{"compound": "B2 CoAl", "space_group": "Pm-3m", "method": "DFT (PBE)", "remark": "doubtful", "density of electronic states g(E) within roughly 0.4 eV on either side of the Fermi level [states/eV per atom]": 0.449}
{"compound": "Ag3Al4", "space_group": "I4/mmm", "system": "Au_{Ag} (next to 12 Ag), dopant: Au, 16.7%", "method": "r2SCAN+rVV10", "remark": "doubtful", "density of electronic states g(E) within roughly 0.4 eV on either side of the Fermi level [states/eV per atom]": 0.285}